Te-substituted AlN (P63mc, N-site dopant fraction 6.25%, dopant concentration 3.0×10²¹ cm⁻³), periodic array of neutral dopants, at the undoped r2SCAN lattice, no spin-orbit coupling
functional: LAK on r2SCAN geometries
remark: not checked against measurements; the structure may be peculiar to so small a cell
computed mean energy of the majority-spin Te p level in the gap (above the valence band edge): 0.86 eV
computed bottom of the majority-spin Te p level in the gap (above the valence band edge): 0.54 eV
computed top of the majority-spin Te p level in the gap (above the valence band edge): 1.36 eV
filling of the majority-spin Te p level in the gap: 100 %
share on Te of the majority-spin Te p level in the gap: 47 %